Calculated properties

r²SCAN run on GaCoFe2C (C2/m, monoclinic) finished: resistivity times mean free path along worst axis = 28.1 ×10⁻¹⁶ Ω m²
r²SCAN run on Zn4Au (I4/m, tetragonal) finished: resistivity times mean free path along worst axis = 10.3 ×10⁻¹⁶ Ω m²
r²SCAN run on RuTaAs (Pnma, orthorhombic) finished: resistivity times mean free path along worst axis = 64.6 ×10⁻¹⁶ Ω m²
r²SCAN run on AlPd6Se2 (I4mm, tetragonal) finished: resistivity times mean free path along worst axis = 49.2 ×10⁻¹⁶ Ω m²
r²SCAN run on Ca2AuZn4Si3 (P-4m2) finished: resistivity times mean free path along worst axis = 52.9 ×10⁻¹⁶ Ω m²
r2SCAN+rVV10 run on LaSr2Ba3Te6 (C2/m, monoclinic) finished: resistivity times mean free path along worst axis = 75.4 ×10⁻¹⁶ Ω m²
r²SCAN run on Ni2Mg3Y2 (Cmmm, orthorhombic) finished: resistivity times mean free path along worst axis = 15.6 ×10⁻¹⁶ Ω m²
r²SCAN run on CaPt2Ge3 (C2/m) finished: resistivity times mean free path along worst axis = 55.3 ×10⁻¹⁶ Ω m²
r²SCAN run on ZnRh2Y2 (C2/c, monoclinic) finished: resistivity times mean free path along worst axis = 24.9 ×10⁻¹⁶ Ω m²
r²SCAN run on In6ZrSc (P4/mmm, tetragonal) finished: resistivity times mean free path along worst axis = 18.5 ×10⁻¹⁶ Ω m²
r²SCAN run on Sc2NiAs2 (P63mc) finished: resistivity times mean free path along worst axis = 234 ×10⁻¹⁶ Ω m²
r²SCAN run on Bi2O5B (Cmc2_1, orthorhombic) finished: resistivity times mean free path along worst axis = 94.3 ×10⁻¹⁶ Ω m²
r²SCAN run on Mg2AgAu9 (P4/mmm) finished: resistivity times mean free path along worst axis = 10.5 ×10⁻¹⁶ Ω m²
r2SCAN+rVV10 run on Bi3Pd2Sr2 (Cmcm, orthorhombic) finished: resistivity times mean free path along worst axis = 54.1 ×10⁻¹⁶ Ω m²
r²SCAN run on Mg3La (P6_3/mmc, hexagonal) finished: resistivity times mean free path along worst axis = 26.7 ×10⁻¹⁶ Ω m²
r²SCAN run on In3Pt2Ti2Sc (Amm2, orthorhombic) finished: resistivity times mean free path along worst axis = 41.0 ×10⁻¹⁶ Ω m²